First-principles data

compound  space group  case  theory  net unpaired spin inside the atomic Voronoi polyhedron [electrons]  p-projected spin magnetization within the atom's PAW sphere [electrons]
diamond cubic silicon  Fd-3m, no. 227  Ru_i defect, charge +1, spin 1/2, about D2d symmetry, nucleus: Si with 4 Si at 2.35 Å, 5.95 Å from the atom with the most spin, mean of 4 alike  HSE06 hybrid DFT  0.005  0.002